First-principles data

4H-SiC, Mo substituting for C, 2b site, CN = 4 (Si), d_avg = 1.88 Å by r2SCAN with HSE06 band edges => zero-phonon line for hole capture in charge state 0 1.81 eV, lattice reorganization energy λ (h⁺ capture, initial q = 0) 0.26 eV, mean phonon energy E_ph for capture of a hole by the 0 charge state 79 meV, lower-bound estimate of the Huang–Rhys parameter S for hole trapping in charge state 0 3.3, classical energy barrier for hole capture by multiphonon emission at charge 0 2.30 eV, emission linewidth at 300 K for hole capture by the 0 charge state 0.35 eV
monoclinic B4C (space group Cm, monoclinic), P interstitial by DD-RSH-CAM (remark: a lower state may be missing; this method missed its lab check on levels) => zero-phonon line for hole capture in charge state -1 2.04 eV, lattice reorganization energy λ (h⁺ capture, initial q = -1) 0.21 eV, mean phonon energy E_ph for capture of a hole by the -1 charge state 104 meV, lower-bound estimate of the Huang–Rhys parameter S for hole trapping in charge state -1 2.0, classical energy barrier for hole capture by multiphonon emission at charge -1 3.95 eV, luminescence band maximum for radiative capture of a hole by the defect with charge -1 1.83 eV
rhombohedral Pb2ZrTiO6 (lead zirconium titanium oxide) (space group R3m, rhombohedral), W substituting for Pb, Wyckoff 3a site, 9-fold coordinated by O, mean neighbour distance 2.77 Å by r2SCAN with HSE06 band edges (remark: a charge may not be stable) => zero-phonon line for hole capture in charge state +3 2.36 eV, lattice reorganization energy λ (h⁺ capture, initial q = +3) 1.07 eV, emission linewidth at 300 K for hole capture by the +3 charge state 0.65 eV
ZrO2 (space group Pca21), interstitial Cl by r2SCAN with HSE06 band edges (remark: a lower state may be missing; the guest may have taken a host atom's site) => ZPL energy for electron capture by the 0 charge state 3.78 eV, E_rel (e⁻ capture at q = 0) 1.51 eV, mean phonon energy E_ph for capture of an electron by the 0 charge state 62 meV, Huang–Rhys factor S (lower bound, electron capture, q = 0) 24.2, classical barrier for nonradiative electron capture in the 0 charge state 0.86 eV, emission linewidth at 300 K for electron capture by the 0 charge state 0.79 eV
molybdenite (MoS2) (space group P63/mmc, hexagonal), Pd substituting for Mo by HSE06 (remark: a less sure level; a lower state may be missing) => ZPL energy for electron capture by the 0 charge state 0.88 eV, E_rel (e⁻ capture at q = 0) 0.14 eV, mean phonon energy E_ph for capture of an electron by the 0 charge state 26 meV, Huang–Rhys factor S (lower bound, electron capture, q = 0) 5.3, classical barrier for nonradiative electron capture in the 0 charge state 1.02 eV, emission peak energy for radiative electron capture in charge state 0 0.74 eV
cubic AlSb, W substituting for Al by DD-RSH-CAM => ZPL energy for electron capture by the +1 charge state 1.03 eV
tetragonal perovskite PbTiO3, W substituting for Pb by HSE06 => zero-phonon line for hole capture in charge state +2 1.94 eV, lattice reorganization energy λ (h⁺ capture, initial q = +2) 1.04 eV, mean phonon energy E_ph for capture of a hole by the +2 charge state 65 meV, classical energy barrier for hole capture by multiphonon emission at charge +2 0.19 eV, luminescence band maximum for radiative capture of a hole by the defect with charge +2 0.90 eV, emission linewidth at 300 K for hole capture by the +2 charge state 0.67 eV
c-BP, Co interstitial by HSE06 (remark: a lower state may be missing; this method missed its lab check on levels) => zero-phonon line for hole capture in charge state 0 1.16 eV, lattice reorganization energy λ (h⁺ capture, initial q = 0) 0.08 eV, luminescence band maximum for radiative capture of a hole by the defect with charge 0 1.09 eV, emission linewidth at 300 K for hole capture by the 0 charge state 0.15 eV